Calculated properties

## pair of neutral Si and Sc atoms in vacuum, minimum-energy electronic state among those found
scalar-relativistic r2SCAN results
HOMO energy at 1 Å: -2.87 eV
HOMO energy at 1.1 Å: -2.24 eV
HOMO energy at 1.2 Å: -3.21 eV
HOMO energy at 1.3 Å: -3.33 eV
HOMO energy at 1.4 Å: -3.44 eV
HOMO energy at 1.5 Å: -3.57 eV